First-principles data

- BaSiBi [C2/m]: r²SCAN density 6.12 g/cm³, energy above competing phases 178 meV/atom, cohesive energy 3.55 eV/atom, states at Fermi level 0.12 per eV per atom